Simulation summary

formula & symmetry & case & method & remark & result \\
\hline
Co3Ni2Si10 & Immm & - & DFT (LDA) & - & density of states N(E) averaged over approximately E_F ± 0.4 eV 0.212 states/eV per atom \\
orthorhombic ZrNb5N6 & Cmmm & at 12 GPa & optB88-vdW & - & density of states N(E) averaged over approximately E_F ± 0.4 eV 0.461 states/eV per atom \\
orthorhombic ordered Sn0.3125Ge0.6875 & Pmm2 & +1.5% biaxial strain in the (010) plane & DFT (LDA) & - & density of states N(E) averaged over approximately E_F ± 0.4 eV 0.075 states/eV per atom \\
monoclinic Ta2Mo2SeTe7 & Pm & +0.75% biaxial strain in the (001) plane & optB88-vdW & - & density of states N(E) averaged over approximately E_F ± 0.4 eV 0.467 states/eV per atom \\
trigonal MnZn5O6 & P3m1 & +1.5% uniaxial strain along [11-20] & DFT-PBE & - & density of states N(E) averaged over approximately E_F ± 0.4 eV 0.057 states/eV per atom; spin polarisation in the vicinity of the Fermi level 65.89 %; largest atomic spin magnetic moment 4.320 μ_B; strain-induced change in total energy 0.874 meV per atom; uniaxial stress (+ tensile, − compressive) 1.569 GPa \\
trigonal Ti3MoS7Se & P3m1 & +1.2% uniaxial strain along [11-20] & PBE+D3(BJ) & doubtful & density of states N(E) averaged over approximately E_F ± 0.4 eV 0.336 states/eV per atom \\
trigonal Zr3WMo2N6 & P3m1 & at 5 GPa & DFT (r2SCAN) & - & density of states N(E) averaged over approximately E_F ± 0.4 eV 0.416 states/eV per atom \\
WMoN2 & P-3m1 & +3% biaxial strain in the (11-20) plane & DFT-PBE & - & density of states N(E) averaged over approximately E_F ± 0.4 eV 0.519 states/eV per atom; strain-induced change in total energy 39.16 meV per atom; direction-averaged in-plane stress σ_ip (positive for tension) 19.93 GPa \\
trigonal Ti3Mo3C4Si2 & P3m1 & - & AM05 & - & density of states N(E) averaged over approximately E_F ± 0.4 eV 0.491 states/eV per atom \\
hexagonal Zr2Fe3Ge & P63/mmc & spins alternating (0001) planes & DFT-PBE & - & density of states N(E) averaged over approximately E_F ± 0.4 eV 0.760 states/eV per atom; largest atomic spin magnetic moment 1.697 μ_B; energy difference E − E(FM start) 14.47 meV per Fe atom \\
Mn2Pt2GaBi & R3m & spins alternating (10-10) planes & DFT-PBE & - & density of states N(E) averaged over approximately E_F ± 0.4 eV 0.558 states/eV per atom; largest atomic spin magnetic moment 3.950 μ_B; total energy relative to the ferromagnetically initialized calculation 17.35 meV per Mn atom \\
monoclinic ordered PdSi0.25Ge0.75 & P21/m & at 12 GPa & DFT (LDA) & - & density of states N(E) averaged over approximately E_F ± 0.4 eV 0.260 states/eV per atom \\
TiTaNb2Co8 & R3m & - & WC & - & density of states N(E) averaged over approximately E_F ± 0.4 eV 1.455 states/eV per atom \\
trigonal ordered Si1.5Ge0.5C & P3m1 & at 3 GPa & LAK & - & density of states N(E) averaged over approximately E_F ± 0.4 eV 0.189 states/eV per atom \\
Ni2SnBi & P-6m2 & at 16 GPa & DFT (LDA) & - & density of states N(E) averaged over approximately E_F ± 0.4 eV 0.473 states/eV per atom \\
tetragonal TiV4Si3 & I4/mcm & +3% biaxial strain in the (001) plane & DFT (LDA) & doubtful: the average over energy may be far from the value at the Fermi level itself, and can even change the other way & density of states N(E) averaged over approximately E_F ± 0.4 eV 0.853 states/eV per atom \\